Simulation summary

Q: What does HSE06 (relaxed in HSE06) + transition-state theory with r²SCAN prefactors give for low-density amorphous InGaZnO4 (mass density 5.53 g/cm³) containing an H_i defect (structure 4, 168 atoms per cell) (remark: a learned potential made the glass; the activation energy is too high, to judge by measurements; corrected for the glass's own relaxation)?
A: The base-10 logarithm of the defect diffusivity in cm²/s at 100 °C, Fermi energy at the conduction band edge, with trapping at charge -1 is -18.6, the base-10 logarithm of the defect diffusivity in cm²/s at 200 °C, Fermi energy at the conduction band edge, with trapping at charge -1 is -15.1, the base-10 logarithm of the defect diffusivity in cm²/s at 300 °C, Fermi energy at the conduction band edge, with trapping at charge -1 is -12.8 and the base-10 logarithm of the defect diffusivity in cm²/s at 400 °C, Fermi energy at the conduction band edge, with trapping at charge -1 is -11.2.

Q: What does transition-state theory on r²SCAN+rVV10 give for one CO2 molecule in non-crystalline SiBCN with 8 atom % H (represented by Si28B24N54C8H10) (at one supercell's bottleneck, with a closest O–H contact of 1.92 Å and its centre 2.43 Å from the nearest atom of the empty host) (remark: not checked against measurements; the glass is a bond-switching model; for the intact gas, which may also react with the glass; the gas reacts beyond the saddle; uncertain by an order of magnitude or more; a real film may be far more permeable)?
A: The cell-specific log10 permeability (mol/(m s Pa), dilute gas, T = 200 °C) is -21.3 and the cell-specific log10 permeability (mol/(m s Pa), dilute gas, T = 400 °C) is -19.7.

Task: estimate the DFT (r2SCAN) result for silicon substituting for gallium (SiGa) in alpha-gallium oxide (#167).
Answer: Q_Bader(Si), q = +1 3.30 e

Task: estimate the r²SCAN + SOC + Boltzmann transport with a constant mean free path result for Rh5Ge3 (#55) (r2SCAN cell and atomic positions, with b > a > c) (remark: the same calculation in r2SCAN missed its lab check; a component's sign depends on the scattering that is assumed).
Answer: low-field ordinary Hall constant at 295 K for a field applied along the a direction (positive if hole-like) 2.88 ×10⁻¹⁰ m³/C, 295 K ordinary Hall coeff. (low field, B along b, − for electrons, + for holes) 2.02 ×10⁻¹⁰ m³/C, initial slope dρ_H/dB of the ordinary Hall resistivity at 295 K for B ∥ c (negative if electron-like) -0.506 ×10⁻¹⁰ m³/C and directional mean of the ordinary Hall coefficient for ω_cτ ≪ 1 at 295 K (R_H < 0 for electrons) 1.46 ×10⁻¹⁰ m³/C

Q: What does HSE06 on r²SCAN geometries give for a Zn atom (bonded to 4 O at 1.93 to 2.14 Å) in amorphous Ga-Zn oxide (Ga:Zn = 1:1) (defect-free, quenched sample 2) (remark: such values missed their lab check; a learned potential made the glass)?
A: The C_Q(⁶⁷Zn) is 24.5 MHz.

Task: estimate the rev-vdW-DF2 result for the band of the Si-H stretch of SiH bonded to two Ge and Si (one mode per cell) at the reacting site before the step Si-H* + MoO2Cl2 → Si-MoO2Cl* + HCl on Si0.5Ge0.5(100)-(2×1), with one H on each dimer atom (1.2 nm² cell) (remark: one random arrangement of the alloy).
Answer: band position (harmonic approximation) 2079 cm^-1

Q: What does B3LYP-D4/C-PCM with 12 explicit outer waters give for [Zn(C2H7O7P2)(H2O)4]⁺(aq) (octahedral, singlet, ligand bound by 2 phosphoryl O, protonated at alcohol O and phosphoryl O ×3; ligand, in any protonation state: 1-hydroxyethane-1,1-diphosphonate)?
A: The d_av(Zn–O_phosphoryl) is 2.130 Å, the ⟨r(Zn–OH2)⟩ is 2.145 Å, the number of solute–H···OH₂ hydrogen bonds to the outer waters is 10 and the n_HB accepted from outer-shell waters is 6.

Q: What does LAK on r²SCAN geometries give for an H atom (of a hydroxyl; nearest O at 0.994 and 1.73 Å; its O has In at 2.14 Å (which has 5 O), In at 2.20 Å (6 O), Zn at 2.47 Å (5 O)) at interstitial H (charge +1; as a hydroxyl; nearest metals In at 2.5 Å, In at 2.7 Å, In at 2.7 Å, Zn at 2.8 Å and Zn at 3.0 Å) in amorphous indium gallium zinc oxide with an atomic ratio of In:Ga:Zn = 5:1:6 (remark: such values missed their lab check, which had only other elements; a learned potential made the glass)?
A: The ²H quadrupole coupling C_Q (eQV_zz/h) is 0.205 MHz and the η_Q is 0.09.

Task: estimate the r²SCAN-D4//ωB97X-D3(BJ) result for the formation of the P(OH)⁺/O⁻ ion pair in electron collisions with free PO(OH) molecules (remark: not checked against measurements).
Answer: E_th (thermochemical, 0 K) 14.07 eV

Task: estimate the r²SCAN with semicore states result for an In atom (bonded to 5 O at 2.03 to 2.28 Å) in amorphous indium gallium zinc oxide with an atomic ratio of In:Ga:Zn = 3:1:2 (sample 6, generated by quenching, no defect introduced) (remark: such values missed their lab check, which had only other elements; a learned potential made the glass).
Answer: quadrupole coupling constant C_Q of ¹¹⁵In -345 MHz

Task: estimate the DFT (r2SCAN) result for L12 ScIr3 (#221).
Answer: lattice parameter a 3.919 Å

Q: What does rev-vdW-DF2 give for CH3O on NiAl(110) with mixed Al/Ni termination (A = 0.94 nm²) (remark: the surface itself rearranges; at best metastable in rev-vdW-DF2)?
A: The Φ at 11.7 adsorbates per nm² is 3.13 eV and the mean net charge per adsorbate from Bader analysis, coverage 11.7 per nm² is -0.84 e.

Q: What does r²SCAN+rVV10 give for Hf-substituted perovskite SrTiO3 (1 Hf on Ti sites per 4 formula units) ((001) film, 0% epitaxial strain, P1 structure, pseudocubic cell with a ≤ b) (remark: not checked against measurements; for one orientation of the dopants; omits the quantum motion that keeps real SrTiO3 non-polar; includes local shifts around the defects)?
A: The mean polar off-centring of titanium along the a axis is 0.049 Å, the polar displacement parallel to b averaged over titanium sites is 0.047 Å and the mean Ti polar displacement along the c axis is 0.076 Å.

Task: estimate the ωB97X-D3(BJ) result for gaseous CHFClI (name: chlorofluoroiodomethane).
Answer: Cl–C–I angle 112 °, F–C–H angle 109 °, F–C–I angle 110 ° and H–C–I angle 108 °

Q: What does CCSD(T)//ωB97X-D3(BJ) give for the gas-phase dissociative electron attachment e⁻ + PH2(SMe) → PH2⁻ + SMe (remark: not checked against measurements)?
A: The E_th (thermochemical, 0 K) is 1.47 eV.

Task: estimate the r²SCAN-D4//ωB97X-D3(BJ) result for the gas-phase dissociative ionization e⁻ + allyl → CH2=C=CH2⁺ + H + 2 e⁻ (parent molecule: allyl radical) (remark: not checked against measurements).
Answer: E_th (thermochemical, 0 K) 11.87 eV

Q: What does ωB97M-V/C-PCM//B3LYP-D4 give for the aqueous cleavage of the Si-Cl bond of Si(OSiH3)(OH)2-Cl (a cluster model of SiO2 with leftover Cl) by HF (3 further explicit waters, etchant at 1 mol/L, associative path) (remark: this method missed its lab check)?
A: The Gibbs free energy of the reactant complex relative to the separated reactants at 25 °C is 27.9 kJ mol⁻¹, the ΔG‡(TS1) relative to separated reactants (Si–F formation + 2 H transfers, 25 °C) is 47.7 kJ mol⁻¹, the free energy of the adduct intermediate relative to the isolated reactants at 25 °C is 23.9 kJ mol⁻¹, the ΔG of TS2 vs. separated reactants (Si–Cl cleavage, 25 °C) is 23.1 kJ mol⁻¹ and the Gibbs free energy change from the separated reactants to the product complex at 25 °C is -24.0 kJ mol⁻¹.

Q: What does CCSD(T)//ωB97X-D3(BJ) give for the gas-phase dissociation Y(SH)3 → Y(SH)2 + SH (remark: not checked against measurements)?
A: The bond dissociation energy (BDE) at 0 K is 4.10 eV.

Q: What does DFT (r2SCAN) give for Pca2_1 Hf0.5Zr0.5O2:(La,Ge) with 6.25% La and 3.12% Ge on the cation sublattice and 1.56% charge-compensating V_O on the O sublattice (zero pressure, single Zr15Hf14La2GeO63 SQS realization, uniform (no nucleation or domain walls) switching through the tetragonal phase) (remark: the same calculation in r2SCAN+rVV10 missed its lab check; includes an atom's hop to another site; real films switch at far lower fields)?
A: The ideal coercive field from the steepest point of the switching energy profile, forward is 21.5 MV/cm and the intrinsic coercive field from the maximum slope of the switching path, backward is 6.4 MV/cm.

Q: What does DFT (r2SCAN) give for chlorine hopping between interstitial positions in c-indium oxide (path: the lowest for long-range travel, charge -1) (remark: not checked against measurements)?
A: The migration energy E_m at ΔV/V_0 = -1.5% (hydrostatic) is 1.903 eV, the migration energy E_m at ΔV/V_0 = +1.5% (hydrostatic) is 1.987 eV, the activation energy for migration in the most favorable orientation, (001) biaxial strain of -2% is 1.691 eV, the activation energy for migration in the most favorable orientation, (001) biaxial strain of +2% is 1.896 eV, the migration energy at -1% strain under uniaxial stress along [110], most favorable orientation is 1.963 eV and the migration energy at +1% strain under uniaxial stress along [110], most favorable orientation is 1.980 eV.

Task: estimate the ωB97M-V//PBE0-D3(BJ) result for the gas-phase reaction Ti(CF3)(OMe)3 → Ti(OMe)3 + CF3.
Answer: bond dissociation enthalpy at 298 K 251.1 kJ mol⁻¹, Δ_rG (298 K, 1 bar) 188 kJ mol⁻¹, Δ_rG (500 K, 1 bar) 143 kJ mol⁻¹ and Δ_rG (700 K, 1 bar) 99 kJ mol⁻¹

Task: estimate the HSE06 on r²SCAN geometries result for a Ga atom (bonded to 4 O; 3.47 Å from the defect) at an O vacancy (charge +2; the missing O was bonded to 1 In, 1 Ga and 2 Zn; nearest metals Zn at 2.4 Å, Zn at 2.4 Å, Ga at 2.6 Å, Zn at 3.3 Å and Ga at 3.4 Å) in amorphous indium gallium zinc oxide with an atomic ratio of In:Ga:Zn = 1:1:2 (remark: such values missed their lab check; a learned potential made the glass; includes a lasting rearrangement of the glass).
Answer: ⁷¹Ga quadrupolar coupling constant C_Q -14.6 MHz

Q: What does r²SCAN ΔSCF on r²SCAN+rVV10 geometries give for a C atom (in C8H8O2Ru; bonded to 2 H and 2 C; one of 2 alike) of the adsorbed product of the step Ru(chd)(CO)3 → Ru(chd)(CO)2* + CO (chd = 1,3-cyclohexadiene) on NH2/NH-terminated β-Si3N4(0001) with 6.0 NH2 nm⁻² and 6.0 NH nm⁻² (at a coverage of 0.67/nm²) (remark: not checked against measurements; the product may have lower forms)?
A: The core-level C 1s binding-energy shift (relative to C bonded to 2 H and 2 C in gaseous Ru(chd)(CO)3) is -1.89 eV, the initial-state part of the C 1s shift (relative to C bonded to 2 H and 2 C in gaseous Ru(chd)(CO)3) is -0.91 eV and the final-state (screening) part of the C 1s shift (relative to C bonded to 2 H and 2 C in gaseous Ru(chd)(CO)3) is -0.98 eV.

Q: What does DFT (r2SCAN) give for Nb on Hf's site in monoclinic HfO2 (P21/c)?
A: The d_min(Nb–O), q = -1 is 2.11 Å, the magnitude of the Nb displacement from its lattice site for defect charge -1 is 0.05 Å, the d_min(Nb–O), q = -2 is 2.11 Å and the magnitude of the Nb displacement from its lattice site for defect charge -2 is 0.15 Å.

Task: estimate the ωB97M-V//r²SCAN+rVV10 result for the reaction O-H* + hexyne → O-(hexyne·H)* (hexyne = 3-hexyne) on amorphous Al2O3 with 7.2 OH/nm² (supercell area of 1.11 nm²) (remark: r2SCAN+rVV10 missed its lab check on barriers; a lower path may exist; includes a surface proton's move; one patch of a glass that a learned potential made; the slab has a lower form).
Answer: reaction barrier from the adsorbed state 2.13 eV

Q: What does CCSD(T)//ωB97X-D3(BJ) give for the formation of the CH3CFCF3⁺/F⁻ ion pair in electron collisions with free CF3CF2CH3 molecules (parent molecule: 1,1,1,2,2-pentafluoropropane) (remark: not checked against measurements)?
A: The E_th (thermochemical, 0 K) is 10.33 eV.

Q: What does B2GP-PLYP-D3(BJ)//ωB97X-D3(BJ) give for the gas-phase dissociation PCl2(OtBu) → PCl2 + OtBu (remark: not checked against measurements)?
A: The bond dissociation energy (BDE) at 0 K is 3.72 eV.

Task: estimate the r²SCAN on HSE06 geometries result for copper substituting for zinc (CuZn) in wurtzite zinc oxide (charge 0, spin 1/2, about Cs symmetry, nucleus: Cu with 4 O at 1.89 to 2.01 Å, part of the defect and with the most spin) (remark: transition-metal guests' couplings missed their lab check; much of the isotropic part may be the PAW potential's error; its structure isn't quite that of the measured centre; the orbital term is left out, and may be large).
Answer: isotropic hyperfine coupling constant a_iso for ⁶³Cu -195 MHz

Q: What does PBE0-D3(BJ)//ωB97X-D3(BJ) give for the gas-phase dissociative electron attachment e⁻ + SnCl3(NHtBu) → SnCl3⁻ + NHtBu (remark: not checked against measurements)?
A: The E_th (thermochemical, 0 K) is -1.26 eV.

Task: estimate the r²SCAN+rVV10 result for the reaction O-H* + MoOF4 → O-MoOF3* + HF at a full inhibitor layer of (dimethylamino)trimethylsilane (bound by SiMe3(NMe2) + H* → SiC3H9* + C2H7N; 2.8 per nm²), less one molecule per cell, on amorphous SiO2 with 4.1 OH per nm² (1.45 nm² cell) (remark: one patch of a glass that a learned potential made; the slab has a lower form).
Answer: transition-state H–F distance (reacting atoms) 1.20 Å, transition-state Mo–O distance (reacting atoms) 2.06 Å, transition-state O–H distance (reacting atoms) 1.19 Å and transition-state Mo–F distance (reacting atoms) 2.16 Å

Task: estimate the r²SCAN on HSE06 geometries result for silicon substituting for nitrogen (SiN) in wurtzite gallium nitride (#186) (charge 0, spin 1/2, about C1 symmetry, nucleus: Ga with 4 N at 1.93 to 1.95 Å, 4.94 Å from the atom with the most spin).
Answer: ⁶⁹Ga quadrupole coupling constant -3.68 MHz and N↑ − N↓ in the atom's Voronoi cell 0.006 electrons

Task: estimate the r²SCAN+rVV10 result for rock salt GaN with Dy on 16.7% of the cation sites (stress-free, one quasi-random Ga40Dy8N48 cell) (remark: not checked against measurements).
Answer: lattice parameter a 4.433 Å